C6H6(ads) on TiSi2(021) (C49 structure, Si termination, a < c < b)
functional: optB88-vdW//rev-vdW-DF2
remark: the same calculation in rev-vdW-DF2 missed its lab check
adsorption energy (negative if bound): -0.58 eV
formation energy (against CH4(g) and H2(g)): 5.69 eV

bare Mo(110), ordered monolayer of the phosphonic acid C6H7O3P (R-PO(OH)2 → RPO3* + H2, R = phenyl), 3.58 molecules per nm², 1 per cell
functional: rev-vdW-DF2
remark: this kind of calculation missed its lab check; such tilts were far too large
tilt of the tails from the surface normal: 11 degrees

alpha-quartz silica (space group P3221), substitutional Os impurity at the Si site, spin state with total moment 3 μB for defect charge -1 and 2 μB for defect charge -2, metastable form of the defect at charge -2
functional: DFT (r2SCAN)
remark: the carrier changes its orbital on the way; such barriers missed their lab check, and real ones can be far lower
classical capture barrier from the configuration-coordinate curves (electron capture at charge -1): 0.26 eV
Marcus capture barrier (electron capture at charge -1): 0.25 eV

isolated neutral Be–Os atom pair, lowest state identified, negative values mean the osmium end is negative
functional: scalar-relativistic r2SCAN
dipole moment (0.45 Å apart): 1.75 D
dipole moment (0.5 Å apart): 1.93 D
dipole moment (0.6 Å apart): 2.32 D
dipole moment (0.7 Å apart): 2.55 D
dipole moment (0.8 Å apart): 2.58 D
dipole moment (0.9 Å apart): 2.48 D

the Σ17 (410)[001] symmetric tilt grain boundary in CsCl-type RhAl
functional: DFT (r2SCAN)
remark: not checked against measurements
grain boundary energy: 1.532 J/m²
excess volume per area: 0.43 Å

gas-phase protolysis Pt(MeCp)(CH3)3 + N2H4 → Pt(NH2NH)(CH3)3 + MeCpH, MeCpH: 1-methylcyclopentadiene
functional: PBE0-D3(BJ)//ωB97X-D3(BJ)
remark: the same calculation in ωB97M-V missed its lab check on transition metals' reaction enthalpies
reaction enthalpy at 298 K: 136.1 kJ/mol

an isolated pair of neutral N and Na atoms, lowest electronic state found, spin-unrestricted
functional: scalar-relativistic Hartree-Fock
remark: unlike r2SCAN's
net number of unpaired spins (0.7 Å apart): 2

one Y atom on a free-standing 1H-TaS2 monolayer with a top-bottom S vacancy pair at the closest possible separation
functional: rev-vdW-DF2
remark: the same calculation in r2SCAN+rVV10 missed its lab check
energy relative to the free atom (at the transition state for passing through): -3.77 eV
energy relative to bulk Y (at the transition state for passing through): 0.46 eV
energy relative to an adatom on the pristine sheet (at the transition state for passing through): 2.90 eV

IGZO (space group P2/m), complex of interstitial O and interstitial H, ordered cation arrangement, net magnetization 0 μB (q = +1), 1 μB (q = 0), local-minimum rather than ground-state structure for q = +1
functional: DD-r2SCAN
remark: one charge is never the lowest (negative U)
mass-weighted displacement ΔQ between the charge states (+1/0): 9.67 amu^½ Å
largest displacement of an atom between the charge states (+1/0): 1.30 Å

gas-phase dissociative electron attachment e⁻ + Ir(OMe)2 → Ir(OMe)⁻ + OCH3
functional: CCSD(T)//ωB97X-D3(BJ)
remark: not checked against measurements; a ground state's spin is unsure
thermochemical threshold energy at 0 K: 2.29 eV

near-interfacial V_O in an amorphous HfO2/InGaZn4O7 bilayer, both layers amorphous, 2.9 Å deep in a-InGaZn4O7 from interface 2, bonded to 1 Ga and 3 Zn, for EF at the valence band edge of a-InGaZn4O7 and O2 molecules as the reservoir
functional: HISS
remark: one site in one model; a lower structure may be missing; not checked against measurements
formation energy (charge +2): -3.08 eV

the reaction Ru(chd)(CO)3* → Ru(CO)3* + chd* on Ru(0001) precovered with 7.5 H per nm², 1.59 nm² cell, chd: 1,3-cyclohexadiene
functional: optB88-vdW//rev-vdW-DF2
remark: the same calculation in rev-vdW-DF2 missed its lab check on clean surfaces' barriers; DFT didn't follow the whole path
activation barrier from the adsorbed reactant: 1.55 eV
energy of the transition state relative to the gas-phase reactant: -1.68 eV

β-silicon nitride, substitutional Ta impurity at the Si site, charge 0, spin 1/2, about Cs symmetry, nucleus: N with 3 Si at 1.74 to 1.76 Å, 3.16 Å from the atom with the most spin
functional: DD-PBE0 on HSE06 geometries
isotropic ¹⁴N hyperfine coupling a: 9.73 MHz
axial ¹⁴N hyperfine coupling b (A∥ = a + 2b): 0.84 MHz
quadrupole coupling eQVzz/h of ¹⁴N: -2.27 MHz
net spin on the atom (in its Voronoi cell): 0.028 electrons

amorphous In-Ga-Zn oxide (In:Ga:Zn = 2:1:1), Zn atom (neighbours O at 1.95, 2.00 and 2.01 Å; H at 1.65 Å; nearest metal Zn at 3.02 Å; 1.65 Å from the defect) at an O vacancy holding one H (charge -1; as H on metal; the missing O was bonded to 1 In, 1 Ga and 2 Zn; nearest metals In at 1.8 Å, Zn at 2.0 Å, Zn at 2.3 Å, Ga at 2.7 Å and Ga at 3.5 Å)
functional: r2SCAN ΔSCF
remark: not checked against measurements; a learned potential made the glass; it may ionize in a larger cell; metals trap two of the electrons, and in HSE06 such forms are almost never as stable as charge +1; without the cell's charged background, about 0.2 eV higher per unit of positive charge
core-level Zn 2p binding-energy shift (relative to its element's mean in the defect-free film): 0.27 eV

zinc-blende InP (space group F-43m), interstitial B, charge +1, no free-carrier scattering
functional: HSE06 (partly with r2SCAN force constants) + T-matrix and Boltzmann transport
remark: the same calculation in r2SCAN missed its lab check on dopants that give free carriers; the defect's scattering is probably a little low
lattice thermal conductivity at 300 K (1e17 defects/cm³): 70.5 W/(m K)
lattice thermal conductivity at 300 K (1e18 defects/cm³): 63.1 W/(m K)
lattice thermal conductivity at 300 K (1e19 defects/cm³): 43.0 W/(m K)
lattice thermal conductivity at 300 K (1e20 defects/cm³): 22.2 W/(m K)
lattice thermal conductivity at 300 K (1e21 defects/cm³): 10.2 W/(m K)

adsorbate-free Co(0001), Si atom (in H5NSi3; bonded to 2 H and N, and to 3 Co of the surface; one of 2 alike) of reacted trisilylamine (split into H8NSi3 (on Co) and H (on Co)), adsorbate coverage of 1.19 per nm²
functional: PBEsol ΔSCF on r2SCAN+rVV10 geometries
remark: not checked against measurements; other products may be lower
core-level Si 2p3/2 binding-energy shift (relative to Si bonded to 3 H and N in gaseous SiH3(NSi2H6), after adding the adsorbate-free surface's work function): -1.91 eV